crystal & space group & method & remark & highest optical phonon frequency at Γ [cm^-1] \\
\hline
barium rhodium bismuth oxide BaRhBiO$_{6}$ & No. 149 & SevenNet-l3i5 (machine-learned potential) & without LO-TO splitting & 573 \\
IrRh2In3 & Cmmm & GGA-PBEsol & without LO-TO splitting & 198 \\
gold gallium antimonide Au$_{2}$Ga$_{2}$Sb & No. 194 & PET-OMat-S (machine-learned potential) & without LO-TO splitting & 148 \\
InAl3P2Sb2 & P3m1 & SevenNet-l3i5 (machine-learned potential) & without LO-TO splitting & 420 \\
intermetallic Sr$_{4}$In$_{2}$Ga & No. 166 & PET-MAD-S 1.6 (machine-learned potential) & without LO-TO splitting & 119 \\
InGeTe3 & P-31m & rVV10 & without LO-TO splitting & 260 \\
intermetallic LaIr$_{2}$Al$_{2}$ & No. 129 & GGA-PBEsol & without LO-TO splitting & 380 \\
CaAuBi2 & P4/nmm & PET-MAD-S 1.6 (machine-learned potential) & without LO-TO splitting & 157 \\
hafnium telluride HfTe$_{4}$ & No. 124 & PET-OMat-S (machine-learned potential) & without LO-TO splitting & 165 \\
Au2GeSb & Pmmn & GGA-PBEsol & without LO-TO splitting & 184 \\
yttrium ruthenium germanide Y$_{3}$Ru$_{2}$Ge$_{4}$ & No. 12 & GGA-PBEsol & without LO-TO splitting & 291 \\
RaBiO$_{2}$I & No. 63 & r²SCAN & without LO-TO splitting & 528 \\
intermetallic Mo$_{4}$Cr & No. 87 & GGA-PBEsol & without LO-TO splitting & 275 \\
Rh2Pt & I4/mmm & MACE-MPA-0 (machine-learned potential) & without LO-TO splitting & 204 \\
Ti3WCo2 & P4/mmm & SevenNet-0 (machine-learned potential) & without LO-TO splitting & 232 \\
intermetallic Sr$_{2}$Au$_{2}$Al & No. 43 & GGA-PBEsol & without LO-TO splitting & 289 \\
Mg$_{2}$SnSiAs$_{4}$ & No. 82 & MACE-MPA-0 (machine-learned potential) & without LO-TO splitting & 355 \\
lanthanum niobium oxide La$_{6}$NbO$_{12}$ & No. 148 & GGA-PBEsol & without LO-TO splitting & 665 \\
intermetallic MnNi$_{5}$ & No. 189 & GGA-PBEsol & without LO-TO splitting & 301 \\
BaIr4In6 & I-42m & PET-MAD-S 1.6 (machine-learned potential) & without LO-TO splitting & 208 \\
LaCuCoP2 & I-4m2 & r²SCAN & doubtful: it relaxed to a cell whose proportions differ from the given one's by over 8%; without LO-TO splitting & 334 \\
BaAg4Zn4 & I4/m & PET-MAD-S 1.6 (machine-learned potential) & without LO-TO splitting & 211 \\
intermetallic Ta$_{8}$Ni & No. 139 & SevenNet-l3i5 (machine-learned potential) & without LO-TO splitting & 154 \\
intermetallic Mg$_{2}$Au$_{4}$CuSn & No. 166 & PET-OMat-S (machine-learned potential) & without LO-TO splitting & 229 \\
V$_{2}$CGe & No. 160 & GGA-PBEsol & without LO-TO splitting & 691 \\
TlCdSbCl6 & P312 & PET-OMat-S (machine-learned potential) & without LO-TO splitting & 237 \\
intermetallic ScZnIn & No. 186 & GGA-PBEsol & without LO-TO splitting & 231 \\
monoclinic Ca1 Cl6 Mn1 & #5 & rVV10 & without LO-TO splitting & 326 \\
intermetallic Mg$_{3}$Y$_{3}$Pt$_{2}$Al & No. 189 & GGA-PBEsol & without LO-TO splitting & 332 \\
BaAu2SiSe4 & I222 & PET-OMAD-S (machine-learned potential) & without LO-TO splitting & 398 \\
niobium tungsten silicide Nb$_{2}$WSi$_{2}$ & No. 127 & SevenNet-0 (machine-learned potential) & without LO-TO splitting & 396 \\
intermetallic Y$_{2}$Rh$_{2}$In & No. 71 & SevenNet-l3i5 (machine-learned potential) & without LO-TO splitting & 219 \\